| Crystal | Space group | System | Functional | Remark | Formation energy [eV] |
|---|---|---|---|---|---|
| PbSiGe2 | R3m, No. 160 | neutral germanium self-interstitial (Ge_{i}), 28-atom supercell, referenced to the pure elements | DFT-PBE | - | 1.25 |
| ordered MgS0.8Te0.2 | R-3m, No. 166 | neutral copper interstitial (Cu_{i}), 30-atom supercell, referenced to the pure elements | DFT-PBEsol | - | 1.81 |
| YSc2Al2N5 | R3m | neutral Sc vacancy (site 2 of 2), 40-atom cell, from the pure elements | SevenNet-0 (machine-learned potential) | - | 7.84 |
| In3Ga2AlP6 | P3m1, No. 156 | neutral gallium self-interstitial (Ga_{i}), 36-atom supercell, referenced to the pure elements | PBE+D2 | doubtful: it includes the strain energy of another functional's geometry | 3.03 |
| reidite (ZrSiO4) | I41/a | neutral Si-on-Zr antisite, 24-atom cell, from the pure elements | DFT-PBE | - | 6.18 |
| Al4HfZrC5 | R3m | neutral C vacancy (site 5 of 5), 33-atom cell, from the pure elements | DFT-PBEsol | doubtful: it includes the strain energy of another functional's geometry | 0.19 |
| HfZrGe2O8 | C2 | neutral O vacancy (site 2 of 2), 24-atom cell, from the pure elements | DFT (r2SCAN) | - | 4.40 |
| MoSTe | P-3m1, No. 164 | neutral vacancy on the molybdenum sublattice (VMo) (next to 6 S), 36-atom supercell, referenced to the pure elements | PET-OMat-S+D3(BJ) (machine-learned potential) | - | 5.54 |
| Pt3S2Se4 | P3m1, No. 156 | neutral vacancy on the platinum sublattice (VPt) (site 2 of 3), 36-atom supercell, referenced to the pure elements | DFT (r2SCAN) | doubtful: it includes the strain energy of another functional's geometry | 3.07 |
| ordered Sc0.25In0.5Al0.25N | C2/m, No. 12 | neutral nitrogen self-interstitial (N_{i}), 32-atom supercell, referenced to the pure elements | MACE-MPA-0 (machine-learned potential) | - | 1.92 |
| BeGeAsP | Pm | neutral Be-on-Ge antisite (site 2 of 2), 32-atom cell, from the pure elements | DFT-PBEsol | doubtful: it includes the strain energy of another functional's geometry | 0.57 |
| ordered Hf0.75Zr0.25O2 | P-4m2, No. 115 | neutral vacancy on the oxygen sublattice (VO) (site 2 of 4), 48-atom supercell, referenced to the pure elements | MACE-MPA-0 (machine-learned potential) | - | 4.39 |
| wurtzite GaN | P63mc | neutral Ga vacancy, 36-atom cell, Ga-rich | PBE+D3(BJ) | doubtful: it includes the strain energy of another functional's geometry | 7.44 |
| Ti2CoNiSi8 | Cmmm, No. 65 | neutral silicon on the titanium site (SiTi), 24-atom supercell, referenced to the pure elements | DFT (LDA) | doubtful: it includes the strain energy of another functional's geometry | 3.56 |
| B2 ruthenium monoaluminide | - | neutral vacancy on the aluminum sublattice (VAl), supercell of 32 atoms, under ruthenium-rich conditions | DFT-PBEsol | - | 3.33 |
| WAl4 | P1, No. 1 | neutral vacancy on the aluminum sublattice (VAl) (site 1 of 7), supercell of 30 atoms, under tungsten-rich conditions | SCAN | doubtful: it includes the strain energy of another functional's geometry | 3.08 |
| RuO2 | P42/mnm | neutral O vacancy, 24-atom cell, O-rich | DFT-PBEsol | - | 3.91 |
| LiPdGa2 | Fm-3m, No. 225 | neutral vacancy on the palladium sublattice (VPd), 32-atom supercell, referenced to the pure elements | DFT (r2SCAN) | - | 2.36 |
| Sn6Ge5Si | P1, No. 1 | neutral vacancy on the germanium sublattice (VGe) (site 4 of 5), 24-atom supercell, referenced to the pure elements | DFT-PBE | - | 2.19 |
| titania (TiO2) | P3_121, No. 152 | neutral hydrogen interstitial (H_{i}), supercell of 27 atoms, under oxygen-rich conditions | DFT-PBEsol | doubtful: it includes the strain energy of another functional's geometry | 0.96 |
| ordered Li3OCl0.5Br0.5 | P4/mmm, No. 123 | neutral chlorine on the bromine site (ClBr), 40-atom supercell, referenced to the pure elements | DFT (r2SCAN) | - | -0.54 |
| ordered MoSe0.75Te1.25 | Cm, No. 8 | neutral vacancy on the selenium sublattice (VSe) (site 2 of 3), 24-atom supercell, referenced to the pure elements | DFT (r2SCAN) | doubtful: it includes the strain energy of another functional's geometry | 3.38 |
| PbCdSnTe3 | P3m1, No. 156 | neutral vacancy on the tellurium sublattice (VTe) (next to 3 Pb and 3 Sn), 24-atom supercell, referenced to the pure elements | rSCAN | doubtful: it includes the strain energy of another functional's geometry | 2.09 |
| Ti2NbTa2C5 | Cm | neutral Nb-on-Ti antisite (site 1 of 2), 30-atom cell, from the pure elements | DFT-PBEsol | doubtful: it includes the strain energy of another functional's geometry | 0.73 |
| ordered ScIn0.5Ga0.5O3 | Cm, No. 8 | neutral gallium on the scandium site (GaSc) (site 2 of 2), 30-atom supercell, referenced to the pure elements | DFT-PBE | - | 4.20 |
| InAlO3 | P63/mmc | neutral In vacancy, 30-atom cell, from the pure elements | DFT (LDA) | doubtful: it includes the strain energy of another functional's geometry | 9.38 |
| potassium tetrafluoroaurate(III) (KAuF4) | I4/mcm, No. 140 | neutral fluorine self-interstitial (F_{i}), 24-atom supercell, referenced to the pure elements | SevenNet-l3i5 (machine-learned potential) | - | -0.15 |
| Pt2Al3 | P-3m1, No. 164 | neutral vacancy on the platinum sublattice (VPt), supercell of 30 atoms, under aluminum-rich conditions | PET-OMat-S (machine-learned potential) | - | 0.57 |
| tin monotelluride (SnTe) | R-3m, No. 166 | neutral tin on the tellurium site (SnTe), Te-rich chemical potentials, 32 atoms per supercell, biaxial ε∥ = +0.75% in (0001) | DFT (LDA) | - | 1.80 |
| MgCdZnO3 | P3m1, No. 156 | neutral zinc on the magnesium site (ZnMg), 24-atom supercell, referenced to the pure elements | PET-OMAD-S (machine-learned potential) | - | 2.80 |
| cubic Hf3N4 | I-43d | neutral N vacancy, 28-atom cell, N-rich | DFT-PBE | doubtful: it includes the strain energy of another functional's geometry | 3.48 |
| LiCdGa2 | P2/m | neutral Ga vacancy (site 2 of 2), 24-atom cell, from the pure elements | DFT-PBEsol | - | 0.49 |